Computed values

| Compound | Space group | Functional | Remark | Magnetic moment [μB per atom] |
|---|---|---|---|---|
| InPt₂Eu₂ | #15 | GGA-PBE | - | 2.78 |
| FeBaO₂F | #194 | r2SCAN+rVV10 | the magnetic order is undecided | 0.33 |